With r2SCAN with semicore states, we obtain for a Ga atom (bonded to 5 O at 1.89 to 1.98 Å) in InGaZnO4 (amorphous, quench rate = 3 K/ps) (defect-free, melt-quenched sample 7) (remark: such values missed their lab check; a learned potential made the glass) a nuclear quadrupole coupling constant C_Q of ⁷¹Ga of -16.0 MHz.